Crystal & Space group & System & Method & Remark & Result \\
\hline
free pair of neutral zinc and lutetium atoms & - & lowest electronic state found, relative to the separate atoms & scalar-relativistic ωB97M-V & not checked against measurements & two-body interaction energy at 0.8 Å separation 420.5 eV; two-body interaction energy at 0.9 Å separation 250.9 eV; two-body interaction energy at 1 Å separation 155.6 eV; two-body interaction energy at 1.1 Å separation 98.83 eV; two-body interaction energy at 1.2 Å separation 63.61 eV; two-body interaction energy at 1.3 Å separation 41.62 eV \\
α-cristobalite SiO$_2$(101) at a single-silanol coverage of 4.9 groups/nm² & - & etch step (*O)SnF3 + HCl(g) → *OH + SnClF3(g) (HCl breaking the last Sn-O back bond; once the site has reacted with 2 HF; Sn in place of the reacting Si atom; the site also has a dative bond to *OH), 1.63 nm² cell & r²SCAN+rVV10 & the saddle covers only part of the step; charges from the smooth valence density & Bader charge of the reacting Sn atom at the transition state 2.68 e; Bader charge of the reacting Cl atom at the transition state -0.55 e; Bader charge of the reacting H atom at the transition state 0.51 e \\
SiC & P6$_3$mc & interstitial lithium at a double Shockley-type stacking fault on (0001), (6,2) in Zhdanov notation,, 4H polytype, Zhdanov numbers counted towards the Si face, charge +1 & r²SCAN (VASP) & - & net Bader charge on Li at the most stable site in or next to the fault 0.8 e; distance from Li to its nearest C neighbor at the most energetically favorable site within or next to the fault 1.890 Å; net atomic charge of Li from Bader analysis, far from the fault 0.8 e; minimum Li–C distance far from the fault plane 1.890 Å \\
an intermediate of the gas-phase ligand exchange SiF4 + AlH(CH3)2 → SiHF3 + Al(CH3)2F & - & singlet, with both the old and the new bonds & PBE0-D3(BJ)//ωB97X-D3(BJ) & not checked against measurements & enthalpy relative to the separated reactants at 298 K -26.9 kJ mol⁻¹ \\
TaAs & I4$_1$md & freestanding [100]-oriented nanowire, 0.44 nm in diameter,, 3 atoms per repeat, as TaAs2, 300 K, current along the wire & RPBE on rescaled r²SCAN geometries & not checked against measurements; the relaxation wasn't fully converged & ballistic conductance G with a rigid -0.2 eV shift of the Fermi level 2.79 G₀; ballistic conductance G with a rigid -0.1 eV shift of the Fermi level 2.12 G₀; ballistic conductance G with a rigid +0.1 eV shift of the Fermi level 0.866 G₀; ballistic conductance G with a rigid +0.2 eV shift of the Fermi level 0.592 G₀ \\
gas-phase reaction AlCp3 → AlCp2 + Cp & - & - & a collision-limit estimate on ωB97M-V//PBE0-D3(BJ) & not checked against measurements & upper-bound log10 k(p→∞) at 200 °C, with k in s⁻¹ -10.4; upper-bound log10 k(p→∞) at 300 °C, with k in s⁻¹ -5.2; upper-bound log10 k(p→∞) at 400 °C, with k in s⁻¹ -1.5 \\
an isolated pair of neutral Na and Zn atoms & - & lowest electronic state found, positive if the Zn end is positive & scalar-relativistic r²SCAN & - & dipole moment with the atoms 0.15 Å apart -5.40 D; dipole moment with the atoms 0.2 Å apart -5.17 D; dipole moment with the atoms 0.25 Å apart -3.59 D; dipole moment with the atoms 0.3 Å apart -2.17 D; dipole moment with the atoms 0.35 Å apart -1.56 D; dipole moment with the atoms 0.4 Å apart -0.43 D \\
free pair of neutral neon and iodine atoms & - & lowest electronic state found, positive if the I end is positive & scalar-relativistic r²SCAN & - & dipole moment with the atoms 1.8 Å apart -2.42 D; dipole moment with the atoms 2 Å apart -1.77 D; dipole moment with the atoms 2.2 Å apart -1.22 D; dipole moment with the atoms 2.4 Å apart -0.81 D; dipole moment with the atoms 2.6 Å apart -0.53 D; dipole moment with the atoms 2.8 Å apart -0.33 D \\